Simulation summary

crystal  system  method  remark  result
Ir(hfac)(CO)2 adsorbed on Ir(111) precovered with 6.2 CH3 per nm²  1.61 nm² cell, hfac: hexafluoroacetylacetonate  r2SCAN+rVV10//rev-vdW-DF2  the same calculation in rev-vdW-DF2 missed its lab check on clean surfaces  adsorption energy ΔE_ads (exothermic negative) -2.44 eV; coverage-induced change in adsorption energy from the clean surface (positive if weaker) 1.17 eV
Al(C2H5)2(acac) adsorbed on Al-terminated NiAl(100)  acac: acetylacetonate  optB88-vdW//rev-vdW-DF2  the same calculation in rev-vdW-DF2 missed its lab check  adsorption energy ΔE_ads (exothermic negative) -3.36 eV; ΔEf [Al(s), CH4(g), H2O(g), H2(g) reference] 2.48 eV
RuCp2 adsorbed on fluorinated α-Al2O3(1-102), with 8.2 terminal F and 8.2 bridging F per nm²  non-dissociative adsorption, θ = 0.82 nm⁻²  r2SCAN+rVV10  not checked against measurements; the clean slab may have lower forms; the surface is metastable, as it has a lower form; a bond of the surface opens  adsorbate binding energy Eb (more negative = stronger binding) -2.38 eV
adsorbed BF3 on a bare β-Si3N4 (0001) surface  non-dissociative adsorption, θ = 0.67 nm⁻²  ωB97M-V//r2SCAN+rVV10  not checked against measurements; the surface is metastable, as it has a lower form; at best metastable, as a reacted form is lower in r2SCAN+rVV10  adsorbate binding energy Eb (more negative = stronger binding) -0.43 eV
Ru(CH3)Cp(CO)2 adsorbed on Ru(0001) precovered with 10.1 O per nm²  lateral cell area: 1.59 nm²  r2SCAN+rVV10//rev-vdW-DF2  the same calculation in rev-vdW-DF2 missed its lab check on clean surfaces  adsorption energy ΔE_ads (exothermic negative) -1.83 eV
ZnEt2 adsorbed on Ge(111), with one H on each top Ge atom  non-dissociative adsorption, θ = 0.80 nm⁻²  r2SCAN+rVV10  not checked against measurements  adsorbate binding energy Eb (more negative = stronger binding) -0.42 eV
SiCl4 adsorbed on Co-precovered (5.4 nm⁻²) Si-terminated CoSi2(111)  lateral cell area: 1.12 nm²  optB88-vdW//rev-vdW-DF2  the same calculation in rev-vdW-DF2 missed its lab check on clean surfaces  adsorption energy ΔE_ads (exothermic negative) -1.06 eV
Rh(acac)(cod) adsorbed on Rh(111) precovered with 15.9 Zn per nm²  1.57 nm² cell, acac: acetylacetonate, cod: 1,5-cyclooctadiene  rev-vdW-DF2  this method missed its lab check on clean surfaces  adsorption energy ΔE_ads (exothermic negative) -0.83 eV